DFT results

With r²SCAN, we obtain for a (20-21)-oriented surface of intermetallic YGa2Al in P-3m1, trigonal a work function φ of 4.0 eV.

With r²SCAN, we obtain for a (0001)-oriented surface of vanadium cadmium carbide V4Cd2C3 in P-3m1, trigonal a work function φ of 4.4 eV.

Experiment gives TiSi2 (Fddd) a work function of 3.95 eV. Calculations on a (213)-oriented surface of titanium disilicide in I4/mmm, tetragonal with r²SCAN yield a work function φ of 4.3 eV.

With r²SCAN, we obtain for a (112)-oriented surface of intermetallic Mn2FePt5 in P4/mmm, tetragonal a work function φ of 5.0 eV.

With r²SCAN, we obtain for the (100) surface of BaCa2Ru2O7 in Cmc21 a work function φ of 2.8 eV.

With r²SCAN+rVV10, we obtain for a (211)-oriented surface of intermetallic VTc2Ga in Fm-3m, cubic a work function φ of 4.4 eV.

Calculations on a (010)-oriented surface of cobalt gallium germanide Co3Ga2Ge2 in Cmmm, orthorhombic with r²SCAN yield a work function φ of 4.9 eV.

Calculations on a (110)-oriented surface of nickel iridium silicide NiIr3Si2 in P-4m2, tetragonal (nonmagnetic calculation) with r²SCAN yield a work function φ of 5.0 eV.